Relaxed structures from a DFT study of P on Si's site at the C core of the basal 90° Shockley partial in SiC (P63mc)

They can include metastable forms and reference structures, such as a clean host or a free molecule. Learned potentials proposed many of the starting structures, and made any amorphous part.

The defect in the dipole's cell (C448PSi447, charge -1), relaxed in r2SCAN:
896
Lattice="19.5304 -20.1947 -1.4829 17.7455 20.1947 1.5496 0 0 12.3107" pbc="T T T"
C 7.029 -2.985 -0.088
Si 5.34 -2.257 -0.1
C 19.113 -17.969 -0.011
Si 20.904 -17.345 -0.02
C 20.989 -15.45 0
C 15.695 -15.424 0.01
Si 17.464 -14.803 0.008
Si 22.778 -14.824 0.001
C 17.502 -12.907 0.022
C 22.818 -12.92 0.024
Si 15.736 -12.28 0.026
Si 21.043 -12.284 0.024
Si 26.39 -12.308 0.043
C 10.428 -10.42 0.03
C 15.736 -10.396 0.038
C 21.053 -10.39 0.039
C 26.401 -10.393 0.048
Si 13.962 -9.785 0.039
Si 19.273 -9.759 0.041
Si 24.62 -9.74 0.044
C 8.647 -7.955 0.007
Si 10.418 -7.366 0.04
C 31.818 -5.316 0.04
Si 6.934 -4.862 -0.028
Si 28.182 -4.552 0.045
C 33.749 -2.812 0.019
C 28.173 -2.586 0.033
Si 31.974 -2.142 0.018
C 13.938 -7.9 0.052
C 19.248 -7.863 0.055
C 24.616 -7.827 0.053
C 29.974 -7.82 0.052
Si 15.696 -7.262 0.058
Si 21.023 -7.227 0.056
Si 26.401 -7.164 0.055
C 10.408 -5.505 0.059
C 15.638 -5.375 0.077
C 20.963 -5.338 0.069
C 26.384 -5.249 0.06
Si 12.138 -4.825 0.084
Si 17.39 -4.728 0.077
Si 22.737 -4.686 0.068
C 12.08 -2.936 0.127
C 17.265 -2.835 0.091
C 22.609 -2.798 0.079
Si 15.476 -2.219 0.11
Si 20.788 -2.184 0.083
Si 26.208 -2.051 0.076
C 15.244 -0.335 0.134
C 20.55 -0.303 0.09
C 25.781 -0.223 0.127
Si 18.76 0.322 0.098
Si 24.022 0.359 0.097
Si 10.329 -2.402 0.164
Si 13.428 0.282 0.191
C 9.897 -0.579 0.447
C 8.314 -0.563 1.101
Si 7.892 -2.393 1.445
C 2.943 -0.32 1.425
Si 4.763 0.293 1.373
C 4.943 2.182 1.435
Si 6.777 2.769 1.44
Si 18.247 -17.334 1.531
C 23.662 -15.471 1.535
C 18.334 -15.44 1.544
Si 20.112 -14.812 1.542
Si 7.765 -7.361 1.54
C 7.779 -5.5 1.524
C 4.45 -2.878 1.451
Si 2.72 -2.215 1.46
C 34.9 -0.291 1.538
C 29.664 -0.184 1.495
Si 36.692 0.333 1.53
Si 31.424 0.38 1.528
C 31.596 2.276 1.548
Si 33.361 2.878 1.548
C 6.823 4.675 1.493
C 12.206 9.78 1.55
Si 10.429 10.447 1.543
C 15.802 12.309 1.535
C 21.101 12.281 1.536
Si 17.585 12.931 1.532
Si 22.871 12.88 1.537
Si 12.243 12.982 1.534
C 17.649 14.823 1.515
C 22.912 14.761 1.514
Si 14.102 15.489 1.517
Si 19.436 15.45 1.508
C 19.564 17.348 1.48
Si 17.817 17.996 1.488
Si 14.832 -14.782 1.551
C 14.859 -12.894 1.563
C 20.154 -12.912 1.56
C 25.491 -12.944 1.575
Si 13.091 -12.28 1.565
Si 18.384 -12.284 1.563
Si 23.714 -12.29 1.567
C 13.088 -10.407 1.575
C 18.389 -10.393 1.577
C 23.726 -10.387 1.58
Si 11.312 -9.815 1.571
Si 16.613 -9.767 1.58
Si 21.943 -9.751 1.58
Si 27.292 -9.737 1.589
C 11.3 -7.946 1.579
C 16.585 -7.875 1.595
C 21.927 -7.849 1.593
C 27.297 -7.813 1.592
Si 13.053 -7.304 1.594
Si 18.351 -7.243 1.597
Si 23.708 -7.202 1.594
Si 29.08 -7.156 1.59
C 13.015 -5.426 1.616
C 18.289 -5.355 1.612
C 23.662 -5.308 1.604
C 29.095 -5.228 1.584
Si 9.539 -4.927 1.604
Si 14.751 -4.755 1.622
Si 20.052 -4.711 1.611
Si 25.445 -4.632 1.603
Si 30.927 -4.649 1.577
C 14.644 -2.861 1.648
C 19.922 -2.821 1.621
C 31.01 -2.757 1.563
C 25.341 -2.744 1.615
Si 18.12 -2.201 1.631
Si 34.676 -2.183 1.553
Si 23.481 -2.146 1.618
Si 29.213 -2.022 1.557
C 17.903 -0.317 1.64
C 23.178 -0.278 1.633
Si 21.401 0.336 1.628
C 10.507 2.081 1.641
C 15.93 2.201 1.634
C 21.238 2.23 1.612
C 26.427 2.382 1.6
Si 12.302 2.772 1.639
Si 17.698 2.837 1.619
Si 22.987 2.868 1.606
Si 28.165 3.001 1.559
C 12.235 4.672 1.597
C 17.61 4.726 1.596
C 22.917 4.758 1.59
C 28.18 4.864 1.566
Si 8.628 5.29 1.557
Si 14.021 5.334 1.594
Si 19.38 5.363 1.59
Si 24.668 5.416 1.584
Si 29.947 5.439 1.565
C 8.638 7.22 1.552
C 13.991 7.24 1.573
C 19.337 7.257 1.574
C 24.642 7.295 1.575
C 29.955 7.317 1.574
Si 12.204 7.869 1.566
Si 17.559 7.879 1.571
Si 22.87 7.885 1.572
Si 28.179 7.909 1.574
C 17.55 9.77 1.555
C 22.856 9.763 1.56
Si 15.777 10.409 1.551
Si 21.089 10.392 1.554
Si 26.397 10.369 1.567
C 9.557 -3.094 1.658
Si 12.869 -2.26 1.679
Si 16.101 0.309 1.663
Si 26.642 0.51 1.684
C 12.572 -0.379 1.755
Si 10.707 0.186 1.888
Si 7.491 0.21 2.753
C 5.627 -0.361 2.882
Si 6.934 -4.859 3.048
C 7.018 -2.983 2.996
Si 5.337 -2.255 2.98
Si 2.08 0.321 2.975
Si 28.8 0.529 3.02
C 7.687 2.104 2.968
C 2.249 2.213 2.996
Si 4.057 2.828 2.984
Si 5.931 5.336 3.034
Si 22.072 15.418 3.045
C 16.907 17.362 3.032
C 19.113 -17.969 3.066
Si 20.904 -17.345 3.057
C 20.989 -15.45 3.077
C 15.695 -15.424 3.087
Si 17.464 -14.803 3.086
Si 22.778 -14.824 3.079
C 17.502 -12.907 3.1
C 22.818 -12.92 3.101
Si 15.736 -12.28 3.103
Si 21.043 -12.284 3.102
Si 26.39 -12.308 3.121
C 10.429 -10.419 3.107
C 15.736 -10.396 3.116
C 21.053 -10.39 3.116
C 26.4 -10.393 3.125
Si 13.962 -9.785 3.117
Si 19.272 -9.759 3.119
Si 24.62 -9.74 3.122
C 8.647 -7.956 3.085
C 13.938 -7.901 3.131
C 19.248 -7.863 3.133
C 24.616 -7.827 3.131
C 29.974 -7.82 3.13
Si 10.418 -7.365 3.118
Si 15.695 -7.262 3.137
Si 21.022 -7.227 3.134
Si 26.401 -7.164 3.132
C 10.41 -5.51 3.141
C 20.963 -5.338 3.146
C 31.818 -5.316 3.118
C 26.384 -5.249 3.138
Si 22.736 -4.686 3.146
Si 28.182 -4.552 3.122
C 33.749 -2.812 3.096
C 28.173 -2.586 3.11
Si 31.974 -2.141 3.096
C 32.266 -0.261 3.07
Si 34.047 0.347 3.077
C 34.216 2.24 3.085
C 23.856 2.257 3.146
C 29.011 2.397 3.09
Si 9.543 2.696 3.134
Si 20.354 2.849 3.149
Si 25.573 2.947 3.138
Si 30.763 2.931 3.09
C 9.529 4.626 3.114
C 14.932 4.71 3.138
C 20.271 4.737 3.131
C 25.545 4.823 3.124
C 30.817 4.815 3.101
Si 11.321 5.301 3.127
Si 16.71 5.354 3.131
Si 22.032 5.375 3.126
Si 27.302 5.451 3.108
C 11.311 7.221 3.107
C 16.67 7.252 3.113
C 21.994 7.265 3.113
C 27.294 7.321 3.112
Si 9.531 7.872 3.092
Si 14.885 7.875 3.109
Si 20.221 7.879 3.11
Si 25.52 7.9 3.112
C 9.537 9.791 3.081
C 14.882 9.773 3.092
C 20.207 9.765 3.095
C 25.511 9.768 3.106
Si 13.105 10.421 3.087
Si 18.439 10.402 3.091
Si 23.738 10.377 3.097
C 13.129 12.329 3.074
C 18.459 12.298 3.073
C 23.739 12.255 3.08
Si 14.92 12.947 3.072
Si 20.234 12.915 3.071
C 14.981 14.84 3.058
C 20.294 14.805 3.05
Si 16.781 15.466 3.051
C 15.639 -5.376 3.156
Si 12.138 -4.824 3.16
Si 17.39 -4.728 3.155
C 12.08 -2.937 3.205
C 17.268 -2.836 3.171
C 22.608 -2.798 3.157
Si 10.322 -2.41 3.236
Si 15.48 -2.219 3.189
Si 20.787 -2.184 3.161
Si 26.208 -2.051 3.154
C 15.245 -0.335 3.213
C 20.55 -0.303 3.167
C 25.781 -0.223 3.205
Si 18.759 0.322 3.175
Si 24.022 0.359 3.174
C 13.24 2.17 3.189
C 18.595 2.215 3.159
Si 15.018 2.82 3.17
Si 13.427 0.281 3.264
C 9.896 -0.579 3.526
C 8.312 -0.56 4.179
C 4.449 -2.878 4.533
Si 7.891 -2.39 4.521
Si 2.72 -2.215 4.539
C 2.942 -0.319 4.504
Si 4.762 0.293 4.451
C 4.943 2.183 4.514
Si 6.777 2.771 4.517
C 18.022 19.891 4.548
Si 18.248 -17.334 4.609
C 23.661 -15.47 4.613
C 18.334 -15.44 4.621
Si 14.832 -14.782 4.629
Si 20.112 -14.812 4.62
C 14.859 -12.894 4.64
C 20.154 -12.912 4.637
Si 13.09 -12.28 4.642
Si 18.384 -12.284 4.641
Si 23.714 -12.29 4.645
Si 11.312 -9.814 4.649
Si 7.765 -7.359 4.617
C 7.78 -5.498 4.601
C 31.01 -2.757 4.641
Si 34.676 -2.183 4.63
Si 29.213 -2.022 4.634
C 34.9 -0.291 4.615
C 29.664 -0.184 4.573
Si 36.692 0.333 4.608
Si 31.424 0.381 4.606
C 31.597 2.275 4.626
Si 33.361 2.878 4.626
Si 28.165 3.001 4.637
C 6.823 4.677 4.572
C 28.18 4.864 4.643
Si 8.627 5.291 4.635
Si 29.947 5.439 4.642
C 8.638 7.221 4.63
Si 12.204 7.869 4.644
Si 17.559 7.879 4.649
Si 22.87 7.885 4.65
C 12.206 9.78 4.628
C 17.551 9.77 4.633
C 22.856 9.763 4.638
Si 10.429 10.447 4.62
Si 15.777 10.409 4.628
Si 21.089 10.392 4.631
Si 26.397 10.37 4.645
C 15.802 12.309 4.613
C 21.101 12.281 4.613
Si 17.585 12.931 4.61
Si 22.871 12.88 4.614
Si 12.243 12.982 4.611
C 17.65 14.823 4.592
C 22.911 14.76 4.592
Si 14.102 15.489 4.594
Si 19.438 15.45 4.585
C 19.567 17.348 4.557
Si 17.818 17.996 4.565
C 25.491 -12.943 4.653
C 13.087 -10.407 4.653
C 18.389 -10.393 4.655
C 23.726 -10.386 4.657
Si 16.613 -9.767 4.658
Si 21.943 -9.751 4.658
Si 27.292 -9.737 4.667
C 11.3 -7.945 4.658
C 16.585 -7.875 4.673
C 21.927 -7.849 4.67
C 27.297 -7.813 4.67
Si 13.053 -7.304 4.671
Si 18.351 -7.243 4.675
Si 23.708 -7.202 4.672
Si 29.08 -7.156 4.668
C 13.015 -5.426 4.696
C 18.289 -5.355 4.691
C 23.662 -5.308 4.681
C 29.095 -5.228 4.662
Si 9.539 -4.924 4.681
Si 14.751 -4.755 4.7
Si 20.052 -4.711 4.689
Si 25.445 -4.632 4.681
Si 30.927 -4.649 4.655
C 14.645 -2.861 4.728
C 19.922 -2.821 4.701
C 25.341 -2.744 4.693
Si 12.868 -2.26 4.749
Si 18.12 -2.201 4.71
Si 23.481 -2.146 4.696
C 17.903 -0.317 4.719
C 23.178 -0.278 4.71
Si 16.102 0.309 4.74
Si 21.401 0.336 4.705
C 10.508 2.083 4.721
C 15.931 2.202 4.712
C 21.238 2.23 4.69
C 26.427 2.382 4.678
Si 12.303 2.773 4.716
Si 17.699 2.837 4.697
Si 22.987 2.868 4.683
C 12.235 4.673 4.675
C 17.61 4.726 4.674
C 22.917 4.758 4.667
Si 14.021 5.335 4.672
Si 19.38 5.363 4.668
Si 24.668 5.416 4.662
C 13.991 7.24 4.651
C 19.337 7.257 4.651
C 24.642 7.295 4.653
C 29.955 7.317 4.652
Si 28.179 7.909 4.652
C 9.557 -3.09 4.755
C 12.573 -0.378 4.832
Si 26.642 0.51 4.762
Si 10.708 0.189 4.957
Si 7.491 0.21 5.826
C 5.628 -0.362 5.961
C 7.686 2.104 6.046
C 19.113 -17.969 6.144
Si 20.904 -17.345 6.135
Si 6.935 -4.858 6.124
C 7.026 -2.982 6.081
Si 5.338 -2.255 6.06
C 32.266 -0.261 6.148
Si 2.079 0.321 6.053
Si 28.8 0.529 6.097
C 2.248 2.213 6.073
Si 4.057 2.829 6.061
Si 5.931 5.337 6.112
Si 14.92 12.947 6.149
Si 20.235 12.915 6.149
C 14.981 14.84 6.135
C 20.294 14.806 6.129
Si 22.072 15.418 6.123
Si 16.781 15.466 6.129
C 16.907 17.362 6.109
C 20.989 -15.45 6.155
C 15.695 -15.424 6.165
Si 17.464 -14.803 6.163
Si 22.778 -14.824 6.156
C 17.502 -12.907 6.178
C 22.818 -12.92 6.179
Si 15.736 -12.28 6.181
Si 21.043 -12.284 6.179
Si 26.39 -12.308 6.199
C 10.428 -10.42 6.185
C 15.736 -10.396 6.194
C 21.053 -10.39 6.194
C 26.4 -10.393 6.203
Si 13.962 -9.785 6.195
Si 19.273 -9.759 6.197
Si 24.62 -9.74 6.199
C 8.648 -7.954 6.162
C 13.939 -7.9 6.209
C 19.248 -7.863 6.211
C 24.616 -7.827 6.209
C 29.974 -7.82 6.208
Si 10.418 -7.363 6.196
Si 15.696 -7.262 6.215
Si 21.022 -7.227 6.212
Si 26.401 -7.164 6.21
C 10.409 -5.502 6.223
C 15.638 -5.375 6.235
C 20.963 -5.338 6.224
C 31.818 -5.316 6.195
C 26.384 -5.249 6.215
Si 12.139 -4.823 6.235
Si 17.39 -4.728 6.234
Si 22.737 -4.686 6.224
Si 28.182 -4.552 6.2
C 22.609 -2.798 6.234
C 33.749 -2.812 6.174
C 28.173 -2.586 6.188
Si 20.788 -2.184 6.238
Si 26.208 -2.051 6.231
Si 31.974 -2.142 6.173
C 20.55 -0.303 6.245
Si 34.047 0.347 6.154
C 18.596 2.215 6.237
C 34.216 2.24 6.162
C 23.856 2.257 6.224
C 29.011 2.397 6.168
Si 9.542 2.694 6.21
Si 15.019 2.821 6.247
Si 20.355 2.849 6.227
Si 25.573 2.947 6.216
Si 30.763 2.931 6.167
C 9.529 4.625 6.193
C 14.933 4.711 6.215
C 20.271 4.737 6.209
C 25.545 4.823 6.201
C 30.817 4.815 6.179
Si 11.321 5.301 6.204
Si 16.71 5.354 6.209
Si 22.033 5.375 6.204
Si 27.302 5.451 6.186
C 11.31 7.221 6.184
C 16.67 7.252 6.19
C 21.994 7.265 6.191
C 27.294 7.321 6.189
Si 9.531 7.872 6.17
Si 14.885 7.875 6.187
Si 20.221 7.879 6.188
Si 25.52 7.9 6.19
C 9.537 9.792 6.159
C 14.882 9.772 6.17
C 20.207 9.766 6.173
C 25.511 9.769 6.184
Si 13.105 10.421 6.165
Si 18.439 10.402 6.168
Si 23.738 10.378 6.175
C 13.129 12.329 6.152
C 18.459 12.298 6.151
C 23.74 12.256 6.158
C 12.08 -2.934 6.283
C 17.264 -2.836 6.252
Si 10.328 -2.399 6.311
Si 15.475 -2.219 6.268
C 15.246 -0.335 6.292
C 25.781 -0.223 6.283
Si 13.432 0.284 6.336
Si 18.76 0.322 6.253
Si 24.022 0.359 6.252
C 13.241 2.171 6.267
C 9.898 -0.578 6.603
C 8.316 -0.556 7.257
Si 4.762 0.295 7.528
C 4.443 -2.878 7.608
Si 7.88 -2.38 7.607
Si 2.716 -2.214 7.616
C 2.942 -0.319 7.582
C 4.943 2.183 7.591
Si 6.776 2.772 7.594
C 6.822 4.677 7.649
C 19.564 17.348 7.635
Si 17.816 17.996 7.642
C 18.021 19.891 7.626
Si 18.247 -17.334 7.686
C 23.661 -15.47 7.691
C 18.334 -15.44 7.699
Si 14.833 -14.782 7.706
Si 20.112 -14.811 7.698
C 14.859 -12.894 7.718
C 20.154 -12.912 7.715
C 25.491 -12.943 7.731
Si 13.091 -12.281 7.72
Si 18.384 -12.284 7.719
Si 23.714 -12.29 7.722
C 13.088 -10.408 7.73
C 18.389 -10.393 7.733
C 23.726 -10.387 7.735
Si 11.313 -9.817 7.726
Si 16.614 -9.768 7.735
Si 21.943 -9.751 7.736
Si 27.292 -9.737 7.745
C 11.301 -7.949 7.734
C 21.927 -7.849 7.748
C 27.297 -7.813 7.747
Si 7.767 -7.358 7.694
Si 13.053 -7.305 7.75
Si 23.708 -7.202 7.749
Si 29.08 -7.156 7.746
C 7.784 -5.491 7.68
C 29.095 -5.228 7.74
Si 30.927 -4.649 7.733
C 31.01 -2.757 7.718
Si 34.676 -2.183 7.708
Si 29.213 -2.022 7.712
C 34.9 -0.291 7.693
C 29.664 -0.184 7.651
Si 36.692 0.333 7.686
Si 31.424 0.38 7.683
C 31.597 2.275 7.703
Si 33.361 2.878 7.703
Si 28.165 3.001 7.714
C 22.917 4.758 7.745
C 28.18 4.864 7.721
Si 8.627 5.292 7.713
Si 14.021 5.334 7.749
Si 19.38 5.363 7.745
Si 24.668 5.416 7.739
Si 29.947 5.439 7.72
C 8.638 7.221 7.708
C 13.99 7.24 7.728
C 19.337 7.257 7.729
C 24.642 7.295 7.73
C 29.955 7.317 7.729
Si 12.204 7.869 7.721
Si 17.559 7.879 7.726
Si 22.87 7.886 7.728
Si 28.179 7.909 7.729
C 12.206 9.78 7.705
C 17.55 9.77 7.71
C 22.856 9.763 7.715
Si 10.429 10.447 7.698
Si 15.777 10.409 7.706
Si 21.09 10.392 7.709
Si 26.397 10.37 7.722
C 15.802 12.309 7.69
C 21.101 12.281 7.691
Si 17.585 12.931 7.687
Si 22.871 12.881 7.691
Si 12.243 12.982 7.689
C 17.649 14.823 7.67
C 22.912 14.761 7.671
Si 14.102 15.489 7.672
Si 19.436 15.45 7.663
C 16.586 -7.875 7.75
Si 18.352 -7.243 7.752
C 13.013 -5.42 7.775
C 18.29 -5.355 7.768
C 23.662 -5.308 7.759
Si 9.544 -4.931 7.766
Si 14.752 -4.756 7.779
Si 20.053 -4.711 7.766
Si 25.446 -4.632 7.758
C 14.633 -2.861 7.814
C 19.923 -2.82 7.778
C 25.341 -2.744 7.77
Si 12.864 -2.249 7.817
Si 18.122 -2.2 7.788
Si 23.481 -2.146 7.773
C 17.904 -0.316 7.796
C 23.178 -0.278 7.788
Si 16.103 0.311 7.818
Si 21.401 0.336 7.783
Si 26.643 0.51 7.839
C 10.508 2.076 7.803
C 15.932 2.202 7.79
C 21.238 2.23 7.767
C 26.427 2.382 7.755
Si 12.306 2.773 7.795
Si 17.7 2.838 7.774
Si 22.987 2.868 7.761
C 12.235 4.671 7.753
C 17.611 4.727 7.751
C 9.579 -3.068 7.878
C 12.579 -0.376 7.907
Si 10.728 0.187 8.021
Si 7.49 0.212 8.902
C 5.63 -0.362 9.039
C 7.008 -2.985 9.148
Si 5.328 -2.255 9.134
Si 2.078 0.321 9.131
C 7.685 2.103 9.124
Si 4.056 2.829 9.139
C 19.113 -17.969 9.222
Si 20.904 -17.345 9.213
C 20.989 -15.45 9.232
C 15.695 -15.424 9.243
Si 17.464 -14.803 9.241
Si 22.777 -14.824 9.234
C 8.647 -7.956 9.24
Si 6.929 -4.861 9.202
C 32.266 -0.261 9.226
Si 34.046 0.347 9.232
Si 28.8 0.529 9.175
C 2.248 2.213 9.151
C 34.216 2.24 9.24
C 29.011 2.397 9.245
Si 30.763 2.931 9.245
Si 5.931 5.337 9.19
Si 9.531 7.872 9.247
C 9.537 9.791 9.237
C 14.882 9.772 9.248
Si 13.105 10.421 9.242
Si 18.439 10.402 9.246
C 13.129 12.329 9.23
C 18.459 12.298 9.229
C 23.741 12.258 9.236
Si 14.92 12.947 9.227
Si 20.234 12.915 9.226
C 14.981 14.84 9.213
C 20.293 14.805 9.206
Si 22.069 15.418 9.2
Si 16.78 15.466 9.206
C 16.907 17.362 9.187
C 17.502 -12.907 9.255
C 22.818 -12.92 9.257
Si 15.737 -12.28 9.259
Si 21.043 -12.284 9.257
Si 26.39 -12.308 9.277
C 10.428 -10.42 9.262
C 15.736 -10.397 9.271
C 21.053 -10.39 9.272
C 26.4 -10.393 9.281
Si 13.963 -9.786 9.272
Si 19.273 -9.76 9.274
Si 24.62 -9.74 9.277
C 13.939 -7.901 9.286
C 19.249 -7.863 9.288
C 24.616 -7.827 9.286
C 29.974 -7.82 9.286
Si 10.419 -7.377 9.272
Si 15.697 -7.263 9.292
Si 21.023 -7.227 9.289
Si 26.401 -7.164 9.288
C 10.411 -5.519 9.295
C 15.64 -5.376 9.312
C 20.964 -5.338 9.302
C 31.818 -5.316 9.273
C 26.384 -5.249 9.293
Si 12.13 -4.84 9.315
Si 17.392 -4.728 9.311
Si 22.737 -4.686 9.301
Si 28.182 -4.551 9.278
C 17.267 -2.835 9.327
C 22.609 -2.798 9.312
C 33.749 -2.812 9.251
C 28.173 -2.586 9.266
Si 15.48 -2.216 9.344
Si 20.789 -2.183 9.316
Si 26.208 -2.051 9.309
Si 31.974 -2.141 9.251
C 20.55 -0.303 9.323
Si 18.76 0.323 9.331
Si 24.022 0.359 9.33
C 13.243 2.17 9.344
C 18.596 2.216 9.315
C 23.856 2.257 9.301
Si 9.54 2.695 9.288
Si 15.02 2.821 9.325
Si 20.355 2.849 9.305
Si 25.573 2.947 9.294
C 9.528 4.624 9.269
C 14.932 4.71 9.293
C 20.271 4.737 9.287
C 25.545 4.823 9.279
C 30.817 4.815 9.256
Si 11.32 5.3 9.282
Si 16.71 5.354 9.287
Si 22.033 5.375 9.282
Si 27.302 5.451 9.264
C 11.31 7.22 9.262
C 16.669 7.252 9.268
C 21.994 7.265 9.268
C 27.294 7.321 9.267
Si 14.885 7.874 9.265
Si 20.221 7.879 9.265
Si 25.52 7.9 9.267
C 20.207 9.766 9.25
C 25.511 9.768 9.261
Si 23.739 10.378 9.252
C 12.021 -2.912 9.363
P 10.315 -2.421 9.399
C 15.246 -0.333 9.369
C 25.781 -0.223 9.36
Si 13.432 0.283 9.42
C 9.917 -0.635 9.676
C 8.33 -0.579 10.315
Si 4.761 0.294 10.607
C 4.445 -2.879 10.687
Si 7.873 -2.394 10.665
Si 2.717 -2.215 10.695
C 2.942 -0.319 10.659
C 29.664 -0.184 10.728
C 4.942 2.183 10.669
Si 6.776 2.771 10.673
C 6.822 4.676 10.727
C 17.649 14.823 10.748
C 22.909 14.76 10.747
Si 14.102 15.489 10.75
Si 19.436 15.45 10.741
C 19.564 17.348 10.713
Si 17.816 17.996 10.721
C 18.021 19.891 10.704
Si 18.247 -17.334 10.764
C 23.661 -15.47 10.769
C 18.334 -15.44 10.777
Si 14.832 -14.782 10.784
Si 20.112 -14.812 10.775
C 14.859 -12.894 10.796
C 20.154 -12.912 10.793
C 25.491 -12.944 10.808
Si 13.091 -12.281 10.798
Si 18.384 -12.284 10.796
Si 23.714 -12.29 10.8
C 13.088 -10.408 10.808
C 18.389 -10.393 10.81
C 23.726 -10.387 10.813
Si 11.313 -9.818 10.805
Si 16.613 -9.768 10.813
Si 21.943 -9.751 10.813
Si 27.292 -9.737 10.822
C 11.3 -7.949 10.813
C 16.586 -7.875 10.828
C 21.927 -7.849 10.826
C 27.297 -7.813 10.825
Si 7.765 -7.362 10.773
Si 13.053 -7.306 10.825
Si 18.352 -7.243 10.83
Si 23.708 -7.202 10.827
Si 29.08 -7.156 10.823
C 7.78 -5.497 10.755
C 13.013 -5.42 10.847
C 18.29 -5.355 10.845
C 23.662 -5.308 10.837
C 29.095 -5.228 10.817
Si 9.541 -4.944 10.829
Si 20.053 -4.711 10.844
Si 25.446 -4.632 10.836
Si 30.927 -4.649 10.81
C 9.574 -3.083 10.844
C 31.01 -2.757 10.796
C 25.341 -2.744 10.848
Si 34.676 -2.183 10.786
Si 29.213 -2.022 10.79
C 34.9 -0.291 10.771
Si 36.692 0.333 10.763
Si 31.424 0.38 10.761
C 21.238 2.23 10.845
C 31.597 2.275 10.781
C 26.427 2.382 10.833
Si 22.987 2.868 10.839
Si 33.361 2.878 10.781
Si 28.165 3.001 10.792
C 12.233 4.668 10.83
C 17.611 4.726 10.829
C 22.917 4.758 10.823
C 28.18 4.864 10.799
Si 8.627 5.29 10.791
Si 14.02 5.332 10.827
Si 19.38 5.363 10.823
Si 24.668 5.416 10.817
Si 29.947 5.439 10.798
C 8.638 7.22 10.785
C 13.99 7.239 10.806
C 19.337 7.257 10.807
C 24.642 7.295 10.808
C 29.955 7.317 10.807
Si 12.204 7.869 10.799
Si 17.559 7.879 10.804
Si 22.87 7.886 10.805
Si 28.179 7.908 10.807
C 12.206 9.779 10.783
C 17.55 9.77 10.788
C 22.856 9.763 10.793
Si 10.429 10.447 10.776
Si 15.776 10.409 10.784
Si 21.089 10.391 10.787
Si 26.396 10.368 10.8
C 15.802 12.309 10.768
C 21.101 12.281 10.769
Si 17.585 12.931 10.765
Si 22.87 12.88 10.769
Si 12.243 12.982 10.767
Si 14.752 -4.756 10.853
C 14.634 -2.861 10.873
C 19.923 -2.82 10.855
Si 12.866 -2.249 10.923
Si 18.122 -2.2 10.864
Si 23.481 -2.146 10.851
C 17.904 -0.316 10.874
C 23.178 -0.278 10.866
Si 16.103 0.311 10.897
Si 21.401 0.336 10.861
Si 26.642 0.51 10.917
C 10.503 2.064 10.866
C 15.931 2.202 10.868
Si 12.303 2.768 10.87
Si 17.699 2.838 10.852
C 12.573 -0.377 10.988
Si 10.712 0.176 11.127
Si 7.494 0.206 11.988
C 5.631 -0.364 12.112
Si 2.079 0.321 12.208
C 7.687 2.1 12.198
C 2.248 2.213 12.229
Si 4.056 2.828 12.217
C 32.266 -0.261 12.303
Si 34.047 0.347 12.31
Si 28.8 0.529 12.253
C 34.216 2.24 12.318
C 29.011 2.397 12.323
Si 30.763 2.931 12.323
C 9.529 4.621 12.345
C 30.817 4.815 12.334
Si 5.931 5.337 12.268
Si 27.302 5.451 12.341
C 11.31 7.22 12.339
C 16.669 7.252 12.346
C 21.994 7.265 12.346
C 27.294 7.321 12.345
Si 9.531 7.872 12.325
Si 14.885 7.874 12.342
Si 20.221 7.879 12.343
Si 25.52 7.9 12.346
C 9.538 9.791 12.314
C 14.882 9.772 12.325
C 20.207 9.765 12.328
C 25.511 9.768 12.339
Si 13.105 10.421 12.32
Si 18.439 10.402 12.324
Si 23.738 10.377 12.33
C 13.129 12.329 12.307
C 18.459 12.298 12.306
C 23.74 12.256 12.313
Si 14.92 12.947 12.305
Si 20.234 12.915 12.304
C 14.981 14.84 12.291
C 20.293 14.805 12.284
Si 22.069 15.417 12.278
Si 16.78 15.466 12.284
C 16.907 17.362 12.265
C 13.239 2.17 12.421
C 18.596 2.215 12.393
C 23.856 2.257 12.379
Si 9.543 2.689 12.365
Si 15.018 2.82 12.403
Si 20.355 2.849 12.383
Si 25.573 2.947 12.371
C 14.932 4.71 12.371
C 20.271 4.737 12.364
C 25.544 4.823 12.357
Si 11.32 5.299 12.36
Si 16.71 5.354 12.365
Si 22.033 5.375 12.359
C 18.021 19.891 13.781
